Calculated properties

[AM05] Br1 I1 O1 Sr2 [No. 12]: average electron effective mass = 0.35 m_e
[LDA] ordered Sn₀.₅Ge₀.₁Si₀.₄ [No. 44] (remark: doubtful): average electron effective mass = 0.25 m_e
[mTASK] ordered Ga₀.₈Al₀.₂N [No. 82]: average electron effective mass = 0.21 m_e
[r2SCAN] Cd1 Hg2 Se6 Zn3 [No. 1]: average electron effective mass = 0.07 m_e